First-principles data

gaseous TeH(SiMe3), name: hydrido(trimethylsilyl)tellurium | ωB97M-V//ωB97X-D3(BJ) (remark: the ion is at best metastable) | Te 5p share of the extra electron's orbital in the relaxed anion 46 % | H 1s share of the extra electron's orbital in the relaxed anion 43 % | share of the extra electron's orbital in the relaxed anion that lies outside the free atoms' occupied shells 9 % | root-mean-square radius of the extra electron's orbital in the relaxed anion 2.2 Å